compound; case; method; remark; isotropic component of the aluminum-27 hyperfine interaction [MHz]; axial part b of the aluminum-27 hyperfine interaction (A∥ = A_iso + 2b) [MHz]
2H-AlN; vacancy–sulfur defect pair (V_{N}–S_{N}), charge +1, spin 1/2, about C1 symmetry, nucleus: Al with 2 N at 1.87 to 1.88 Å and 1 S at 2.27 Å, with the most spin; PBEsol on HSE06 geometries; the isotropic part lacks core polarization; 282; 19.7